According to transition-state theory on r2SCAN+rVV10, the reaction MeSH → SMe* + H* (by S-H scission, on the surface's metal atoms; MeSH = methanethiol) on bare TiN(100) (1.16 nm² cell, gas at 10 Pa) (remark: this method missed its lab check on sticking probabilities; a structure isn't fully relaxed) has an Arrhenius activation energy of the surface reaction starting from the adsorbed state at 250 °C of 0.46 eV, a log10 of the forward prefactor in s⁻¹ at 250 °C, with the adsorbed state as the initial state of 12.5, a log10(k/s⁻¹) from the adsorbed state at 250 °C of 8.1, a log10 of the rate constant of the reverse reaction in s⁻¹ at 250 °C of 4.0 and a log10 of the reaction probability at 250 °C of -1.3. According to r2SCAN+rVV10, the reaction [C2H3O2]* + Hf(MeCp)2Me2 → Me* + [C2H3O2]Hf(MeCp)2Me* (Hf(MeCp)2Me2 = dimethylbis(methylcyclopentadienyl)hafnium) at a full inhibitor layer of acetic acid (bound by AcOH + OH* → C2H3O2* + H2O; 6.7 per nm²), less one molecule per cell, on a-HfO2 (6.7 OH/nm²) (1.19 nm² cell) (remark: one patch of a glass that a learned potential made) has a Bader charge on the reacting O atom in the transition state of -1.30 e and a Bader charge on the reacting C atom in the transition state of -0.56 e. According to r2SCAN+rVV10//rev-vdW-DF2, the dissociation of adsorbed TiF into adsorbed Ti and adsorbed F on the Si-terminated (111) surface of C54 TiSi2 (remark: this method puts whole depositions too far uphill) has a reaction energy relative to isolated adsorbed species, without coadsorbate interactions of 0.96 eV. According to DFT (r2SCAN), Al in an interstitial position (Al_i) in 3C-SiC (in the lowest form on its migration path) (remark: not checked against measurements) has an isotropic elastic dipole in charge state +3 with the Fermi level at the VBM (positive for lattice expansion) of 16.3 eV. At the ωB97M-V/C-PCM//B3LYP-D4 level, the aqueous cleavage of the Si-O bond of Si(CH3)3-OSi(OH)3 (a cluster model of a silylated oxide or low-k film) by HF (3 further explicit waters, etchant at 1 mol/L, associative path) (remark: this method missed its lab check; the change with temperature is unreliable) shows a log10 of the Eyring rate constant per bond (s⁻¹) at 80 °C and 1 M etchant of -8.0. At the r2SCAN+rVV10 level, polar orthorhombic (space group No. 29) ZrO2 with Ge on 3.12% of cation sites and uncompensated V_O on 1.56% of the O sublattice (stress-free, one quasi-random Zr31GeO63 cell, uniform polarization reversal with the polar and spacer layers swapping roles) (remark: this method missed its lab check; real films switch at far lower fields) shows an intrinsic Ec from the steepest slope of the path (forward) of 10.6 MV/cm and a backward-switching intrinsic Ec, from the steepest gradient of the energy–polarization path of 7.6 MV/cm. According to ωB97M-V without VV10//ωB97X-D3(BJ), gaseous CCl2I2 (name: dichlorodiiodomethane) (remark: not checked against measurements) has an average static electronic dipole polarizability of 16.1 Å³. At the ωB97X-D3(BJ) level, the gas-phase abstraction CuI + H → Cu + HI shows a length of the first reactant's copper–iodine bond undergoing reaction of 2.37 angstrom, a MBO of the reacting Cu–I bond in reactant 1 of 1.04 and a Hirshfeld partial charge on the Cu atom of the first reactant of 0.36 e.